First-principles data

Q: What does optB88-vdW//rev-vdW-DF2 give for CH2C(O)O(ads) → CHC(O)O(ads) + H(ads) on the Ru(10-15) surface (remark: not checked against measurements)?
A: The reaction energy for separately adsorbed reactants and products is 0.07 eV.

Task: estimate the rev-vdW-DF2 result for the elementary step NH(ads) + O(ads) → OH(ads) + N(ads) on Mo(111) (remark: not checked against measurements).
Answer: reaction energy for separately adsorbed reactants and products 0.25 eV